First-principles data

surface reaction CCO_ads → C2_ads + O_ads on single-crystal Ir(100)
functional: harmonic transition-state theory on RPBE//rev-vdW-DF2
log10 k_fwd (s⁻¹) at 200 °C: -17.1
log10 k_fwd (s⁻¹) at 300 °C: -12.0
log10 k_fwd (s⁻¹) at 400 °C: -8.5
log10 of the reverse rate constant in s⁻¹ at 300 °C, per site at unit coverages: -0.2